orthorhombic Co1 Ni3 Ru4 in Imm2 by r2SCAN meta-GGA -> density of states within about 0.4 eV of the Fermi level 1.194 states/eV per atom, spin polarisation near the Fermi level 5.55 %, largest spin moment on one atom 1.778 μB
cubic Ni7 V1 in Fm$\bar{3}$m, neutral vanadium-on-Ni antisite (next to 12 Ni), 32-atom host supercell by DFT (PBEsol) -> density of states within about 0.4 eV of the Fermi level 1.268 states/eV per atom, spin polarisation near the Fermi level -9.70 %, net spin moment of the cell 2.487 μB, largest spin moment on one atom 0.404 μB
tetragonal C1 Ga2 Ru2 Y1 in P4/mmm by HSE12s -> density of states within about 0.4 eV of the Fermi level 0.330 states/eV per atom
Yb3Pt4 in R-3, neutral Pt vacancy (site 2 of 3), 28-atom cell by HSE06 hybrid DFT (remark: doubtful: the average over energy may be far from the value at the Fermi level itself, and can even change the other way) -> density of states within about 0.4 eV of the Fermi level 1.474 states/eV per atom